Simulation summary

compound, symmetry, theory, result
RbKAgCl3, P2_1/m, r²SCAN+rVV10 shifted to the HSE06 gap, refractive index n for 589 nm light polarised at 45° to the c axis 1.64; RI at 589 nm (vibration direction 33° from a) 1.65; index of refraction along b at a wavelength of 589 nm 1.66
CsNaPtP2, Cmcm, r²SCAN+rVV10 shifted to the HSE06 gap, refractive index at 589 nm for light polarized along a 3.25; index of refraction along b at a wavelength of 589 nm 4.29; refractive index at 589 nm for light polarized along c 4.12